Simulation summary

HSE06@PBE run on 3C-CSi (110), 7.7 Å slab, dangling bonds saturated with H finished: ionization energy = 5.74 eV
DFT-PBEsol run on ZrNCl, sheet finished: ionization energy = 6.64 eV
DFT (LDA) run on tetragonal CaLi2O4Si (100) in #121, 5.0 Å thick finished: ionization energy = 6.75 eV
DFT-PBE run on K2Au2GeSe4, (010) film, about 10 Å thick (on the ordered crystal's own axes) finished: ionization energy = 5.09 eV
HSE06@PBE run on ZnSiN2 in R3m, (11-20) surface, 9.2 Å film finished: ionization energy = 6.38 eV
HSE06@PBE run on GaAl4As5 in Cm, (010) surface, 4.0 Å film finished: ionization energy = 6.01 eV
optB88-vdW run on F2Sr, film with its surfaces parallel to the (110) planes, thickness ~8 Å, Pb replacing the outermost Sr atoms finished: ionization energy = 6.30 eV
HSE06@PBE run on orthorhombic tridymite (O2Si) in #20, (110)-oriented surface, 4.4 Å thick finished: ionization energy = 9.73 eV; vs experiment: O2Si (amorphous): ionisation energy 9.4 eV